DFT results

According to DFT-PBEsol, LaYAg2W4O16 in C2 has a density of 7.619 g/cm³, an average distance from each atom to its closest neighbor of 1.910 angstrom, a unit-cell edge length a of 10.02 angstrom, a lattice constant b of 10.91 angstrom, a c-axis lattice parameter of 7.241 angstrom and a β (conventional cell) of 127.8 deg. According to DFT-PBEsol, InAlS3 in R3c, No. 161 has a density of 4.106 g/cm³, an average distance from each atom to its closest neighbor of 2.420 angstrom, a unit-cell edge length a of 6.297 angstrom, a c-axis lattice parameter of 16.81 angstrom and a mean interatomic distance between aluminum and its 6 nearest neighbouring atoms of 2.436 angstrom.